Simulation summary

Sc$_5$Al$_2$Sn in No. 140 by DFT (r2SCAN) => ε$_2$ at 3 eV excluding the intraband (Drude) term 9.4, ε$_2$ at 5 eV excluding the intraband (Drude) term 7.4
C$_{12}$H$_{21}$ClO$_3$Sn$_2$ in No. 2 by r2SCAN+rVV10 => average partial charge on tin by Bader partitioning 2.00 e, average partial charge on hydrogen by Bader partitioning 0.04 e, average partial charge on carbon by Bader partitioning -0.01 e, average partial charge on oxygen by Bader partitioning -1.30 e, average partial charge on chlorine by Bader partitioning -0.71 e